[r2SCAN meta-GGA] La₂TeO₆ (lanthanum orthotellurate) (space group P2₁2₁2₁, orthorhombic): one-dimensional rms displacement of La atoms at 0 K = 0.033 angstrom, one-dimensional rms displacement of Te atoms at 0 K = 0.029 angstrom, one-dimensional rms displacement of O atoms at 0 K = 0.059 angstrom
[r2SCAN meta-GGA] Cs₂B₁₂H₁₂ (cesium dodecaborate) (space group Fm-3, cubic): one-dimensional rms displacement of Cs atoms at 0 K = 0.052 angstrom, one-dimensional rms displacement of B atoms at 0 K = 0.068 angstrom, one-dimensional rms displacement of H atoms at 0 K = 0.139 angstrom
[r2SCAN meta-GGA] Ta₅Ge₃ (space group I4/mcm, tetragonal): one-dimensional rms displacement of Ta atoms at 0 K = 0.028 angstrom, one-dimensional rms displacement of Ge atoms at 0 K = 0.034 angstrom
[r2SCAN meta-GGA] EuFe2As2 (space group I4/mmm): one-dimensional rms displacement of Eu atoms at 0 K = 0.041 angstrom, one-dimensional rms displacement of Fe atoms at 0 K = 0.045 angstrom, one-dimensional rms displacement of As atoms at 0 K = 0.043 angstrom